Calculations on Tl3Bi2InS6 in C2/m with r2SCAN shifted to the HSE06 gap + spin-orbit coupling yield a refractive index n_b at 589 nm of 4.07, an index of refraction at 22° to the a-axis for a wavelength of 589 nm of 4.08 and a refractive index (589 nm, 40° from c) of 4.40. Calculations on Ca2Mg3Au2 in C2/m with DFT-r2SCAN yield a 5d orbital population per Au atom (occupied states) of 9.8 and a band center ε_5d − E_F of occupied Au states of -5.00 eV. With r2SCAN+rVV10, we obtain for SrCeCuSe2S in Cmcm an n-type DOS effective mass of 0.76 m₀, a CB effective density of states at 300 K of 1.7e+19 cm⁻³, a separation between the lowest conduction band and the next one of the same spin of 0.32 eV, a hole density-of-states effective mass of 30 m₀, an effective valence band density of states (300 K) of 4.1e+21 cm⁻³ and a VB1–VB2 splitting in the spin channel of the VBM of 0.00 eV. With DFT-r2SCAN, we obtain for FePd2 in Immm a minimum iron–palladium bond distance d_min of 2.64 Å. With r2SCAN+rVV10, we obtain for AuSnPSe3 in P-1 a shear modulus μ of 11.2 GPa, an elastic modulus (E) of 28.1 GPa, a Poisson's ratio σ of 0.26, a density of 6.04 g cm⁻³, a hydrostatic bulk modulus of 17.4 GPa and a universal anisotropy index A^U of 2.5. Calculations on Mg3Pd2Zn2Ga4 in P-3m1 with DFT-r2SCAN yield a Drude plasma energy ħΩ_p of 6.38 eV, a Fermi-surface rms average of v_F of 9.54 ×10⁵ m/s, a product of resistivity and mean free path of 12.0 ×10⁻¹⁶ Ω m², an ω_p,min of 5.93 eV, a plasma frequency along the direction where it is highest of 6.59 eV and a ρλ along the most favorable axis of 11.4 ×10⁻¹⁶ Ω m². Calculations on Na2Al(CO3)(PO4) in P21/m with DFT-r2SCAN yield an energy separation between the two highest valence bands of 0.00 eV. Calculations on CuAu-I Ga0.5Al0.5As with DFT-r2SCAN yield a Bader volume averaged over Ga sites of 16.6 Å^3, a Bader volume averaged over Al sites of 7.4 Å^3 and a Bader volume averaged over As sites of 33.7 Å^3.